First-principles data

clean (0001) surface of ruthenium, surface Ru atom (bonded to H and 9 Ru, and to C and Si of the adsorbate; 0.1 Å above the adsorbate-free surface's top heavy atom; one of 2 alike) beside the adsorbed product of the step SiMe3(NMe2) → SiMe3* + NMe2*, coverage 0.99 per nm²; r²SCAN on r²SCAN+rVV10 geometries (remark: the product may have lower forms); Bader charge of Ru (ground state): 0.01 e; Bader charge of Ru (with the core hole, counting its charge): -0.25 e